Simulation summary

We ran r2SCAN on a Ga atom (neighbours O at 1.88, 1.91, 1.93 and 2.09 Å; H at 1.69 Å; nearest metal Ga at 2.84 Å; 1.69 Å from the defect) at an O vacancy holding one H (charge 0; as H on metal; the missing O was bonded to 3 Ga; nearest metals Ga at 1.6 Å, Ga at 1.8 Å, Ga at 2.0 Å, Ga at 3.2 Å and Ga at 3.4 Å) in amorphous Ga2O3 (remark: not checked against measurements; a learned potential made the glass; this method's Ga and In couplings were 30 to 70% too small in two measured radicals; the isotropic part lacks core polarization; this form is never the stable one in HSE06) and found that its isotropic ⁶⁹Ga hyperfine interaction A_iso is 1025 MHz, its gallium-69 principal hyperfine value of least magnitude is 990 MHz, its principal value of A(⁶⁹Ga) with the second-largest magnitude is 993 MHz and its largest-magnitude principal value of the ⁶⁹Ga hyperfine tensor is 1093 MHz.
We ran r2SCAN on a Ga atom (neighbours O at 1.83, 1.85, 1.88 and 1.93 Å; nearest metal Zn at 3.10 Å; 2.61 Å from the defect) at interstitial H (charge 0; as H on metal; nearest metals Zn at 1.7 Å, Zn at 1.8 Å, Ga at 2.6 Å, Ga at 3.3 Å and Zn at 3.3 Å) in low-density a-InGaZnO4 model with ρ = 5.53 g·cm⁻³ (remark: a learned potential made the glass; this method's Ga and In couplings were 30 to 70% too small in two measured radicals; the isotropic part lacks core polarization; this form is never the stable one in HSE06) and found that its isotropic ⁶⁹Ga hyperfine interaction A_iso is -22.5 MHz, its gallium-69 principal hyperfine value of least magnitude is -21.4 MHz, its principal value of A(⁶⁹Ga) with the second-largest magnitude is -22.6 MHz and its largest-magnitude principal value of the ⁶⁹Ga hyperfine tensor is -23.4 MHz.